First-principles data

hexagonal La2O3 (P-3m1), Al on La's site next to N on O's site by HSE06 (remark: the host may rearrange around N_O(+2)) => pairing energy (Al_{La}^{0} + N_{O}^{2+} ⇌ (Al_{La}-N_{O})^{2+}, > 0 is attractive) 0.94 eV
CuPt-ordered In2AsP (R3m), P on In's site, site 3a at 0 0 0 by r2SCAN+rVV10 with HSE06 band edges => no. of unpaired e⁻ (charge +2) 0.00, no. of unpaired e⁻ (charge +1) 1, no. of unpaired e⁻ (charge 0) 0.00
monoclinic HfO2 (P21/c), P on O's site, site 4e at 0.43 0.17 0.66 by HSE06 (remark: further charges may be stable) => (3+/+) charge transition level above the VBM 2.88 eV, (3+/+) charge transition level below the CBM 2.84 eV, (+/−) charge transition level above the VBM 3.50 eV, (+/−) charge transition level below the CBM 2.21 eV
β-HfMo2O8 (C2/c) by r²SCAN => calculated lowest direct bandgap 3.39 eV, calculated band gap in the presence of spin-orbit coupling 3.32 eV